BNi6Sn2 [Fm-3m] was studied in GAM, where its isotropic Poisson ratio (VRH) equals 0.309, its polycrystalline longitudinal elastic wave velocity vl equals 5.255 km s⁻¹, its vt (polycrystal) equals 2.764 km s⁻¹ and its Debye temperature (elastic) equals 400.2 K.